First-principles data

- intermetallic TiCu2 (Cmcm), [001] axis strained by +1.5%, remaining dimensions unchanged: HSE06 D(E) averaged from about 0.2 eV below to about 0.2 eV above EF 0.189 states/eV per atom, strain energy Es 2.233 meV/atom, uniaxial tensile stress (negative in compression) 3.618 GPa
- intermetallic Nb4Co3Ni (Amm2): HSE12s D(E) averaged from about 0.2 eV below to about 0.2 eV above EF 0.726 states/eV per atom